At the DFT (PBE) level, a (110) film of InAs (about 11 Å thick) shows an a-axis lattice constant of 4.365 Å, a length of lattice vector b of 6.173 Å, a mean nearest-neighbour distance of 2.662 Å and a thickness between the outermost atoms of 9.273 Å. At the DFT (PBEsol) level, Ga2InO6Sc (R3, #146) shows an a-axis lattice constant of 5.218 Å, a c-axis length of 13.91 Å, a mass per unit volume of 6.001 g/cm3, a mean nearest-neighbour distance of 2.005 Å and a mean interatomic distance between gallium and its 6 nearest neighbouring atoms of 2.026 Å. At the DFT (PBEsol) level, O4TaV (I-4m2, #119) shows an a-axis lattice constant of 3.874 Å, a c-axis length of 9.620 Å, a mass per unit volume of 6.807 g/cm3, a mean nearest-neighbour distance of 1.974 Å and a mean interatomic distance between tantalum and its 6 nearest neighbouring atoms of 1.977 Å. At the PBE+D3(BJ) level, the point defect Sb_{Te} in Mo2SSe2Te (P3m1, #156) (under +1.5% of biaxial strain in the (0001) plane, 1 in 4) shows an a-axis lattice constant of 3.348 Å, a c-axis length of 12.61 Å, an average distance from the dopant site to its 3 nearest neighbors of 2.779 Å and a relative change in volume per atom of -0.745 %.